First-principles data

DFT (r2SCAN) predicts that ordered Ga0.5Al0.5Sb (R3m, #160) has a shear modulus μ of 33 GPa and a modulus of elasticity of 83 GPa.
DFT (r2SCAN) gives the (102) surface of ordered BaHf0.5Ti0.5O3 (P4mm, #99) a surface energy σ of 1.31 J m⁻².
diffusion Monte Carlo on cohesion (with LDA's fixed nodes, against r²SCAN+rVV10) predicts that selenium(VI) fluoride (R-3, #148) has a ΔE_coh (DMC − DFT) of -0.12 eV per atom.
DFT (r2SCAN) gives Ca2Ga3Pd (Imm2, #44) (non-spin-polarized) a mean atomic volume of 21.6 Å³/atom.
r²SCAN+DMFT at 600 K, paramagnetic gives cubic perovskite strontium nickelate a DMFT mass renormalization of 1.07, a γ per formula unit (DMFT) of 1.0 mJ/(mol K²), an instantaneous on-site magnetic moment m_inst (DMFT) of 1.186 μB, a DMFT local moment m_loc on long timescales of 0.00 μB and a calculated paramagnetic-phase band gap from dynamical mean-field theory of 0.0 eV.
r²SCANh predicts that CaCo2O4 (I4_1/a, #88) has a band gap calculated with the r2SCANh hybrid functional of 2.24 eV and an offset of the lowest direct bandgap above the fundamental bandgap with the r2SCANh hybrid functional of 0.10 eV.
PBEsol+DMFT at 600 K with a fixed double counting, paramagnetic gives GeMnZn (F-43m, #216) (double counting: fixed, bands: pbesol, kelvin: 600) a calculated paramagnetic-phase band gap from dynamical mean-field theory of 0.0 eV, a largest dynamically screened local magnetic moment along a single axis in the paramagnetic phase (DMFT) of 2.96 μB and a max. local √⟨m_z²⟩ (DMFT) of 3.21 μB.
DFT (r2SCAN) gives CoSn2 (I4/mcm) a bulk modulus of 105 GPa.
DFT (r2SCAN) gives the (0001) surface of Al2B2BaO7 (R32, #155) a surface energy σ of 0.77 J m⁻².
hybrid DFT (HSE06) predicts that InNaS2 (R-3m, #166) has a calculated energy band gap of 2.80 eV. When it is measured, the band gap is 2.3 eV.
r²SCAN+rVV10 predicts that NiSe (R3m) has a ΔEf of -0.35 eV per atom. As measured, NiSe (phase not stated) has a formation enthalpy of -14.1 kcal/mol (298 K).
DFT (r2SCAN) predicts that the (221) surface of B20 RuGe (P213) (remark: may be polar) has a surface energy σ of 1.90 J m⁻².